Compound, Space group, Case, Functional, Remark, Result
Mg2HfZrRh2Ga2, P-4m2, -, DFT (r2SCAN), -, calculated band gap 0.00 eV
TiSn2S2Se4, P-3m1, -, DFT (LDA), -, calculated gap between the highest occupied and lowest unoccupied levels 0.000 eV
Au2Ag7Ga2, C2/m, -, HSEsol, -, electronic density of states near the Fermi level (within about 0.4 eV) 0.234 states/eV per atom
NiPt₄, I4/m, -, DFT (LDA), -, magnetic moment per atom 0.22 μ_B/atom
Ga₄IrRu₂Sr, R-3m, "Mn dopant on an Ir site, sublattice concentration 1/4", HSE12s, doubtful, total magnetic moment per cell 4.591 Bohr magnetons
MgIr8, I4/mmm, "(100) surface, 8.2 Å film", r2SCAN+D3(BJ), -, electronic density of states near the Fermi level (within about 0.2 eV) 1.169 states/eV per atom
Al₅CuPtSr, Imm2, "(010) surface, 7.3 Å thick layer", r2SCAN+D3(BJ)-ATM+SOC, doubtful, electronic density of states near the Fermi level (within about 0.2 eV) 0.546 states/eV per atom
Ag₄LaMg₂Ca, R-3m, "neutral Ag vacancy (14-fold site), 32-atom cell, μi = μi(pure element)", vdW-DF2, doubtful: it includes the strain energy of another functional's geometry, E_f 0.61 eV
CuNiZr₂, P2₁/m, -, DFT (r2SCAN), -, V/N 17.0 Å³ per atom
MnRh2Ga, Fm-3m, "(110) surface, 4.2 Å film", HISS, doubtful, electronic density of states near the Fermi level (within about 0.2 eV) 0.270 states/eV per atom
AlLaGe₂, Cmcm, "(001) surface, 7.1 Å thick layer", DFT (LDA), doubtful, electronic density of states near the Fermi level (within about 0.2 eV) 0.374 states/eV per atom
perovskite InBiO₃, Pna2₁, -, HSE06+BSE, -, reflectance R at λ = 589 nm 19.73 %; refractive index at 589 nm 2.598
Ni₂YSiP, I4mm, "(100) surface, 5.8 Å thick layer", DFT (r2SCAN), -, WF 4.18 eV
WGe₂, I4/mmm, "(101) surface, 15.3 Å thick layer", TASK, -, electronic density of states near the Fermi level (within about 0.2 eV) 0.354 states/eV per atom
CaLa9Y2, P4/mmm, "neutral Ca-on-La antisite (site 1 of 4), 24-atom cell, from the pure elements", TM, doubtful: it includes the strain energy of another functional's geometry, E_f -0.02 eV
Zn₂HgCdTe₄, Pm, -, DFT-PBEsol, -, formation energy from the elements -0.30 eV atom⁻¹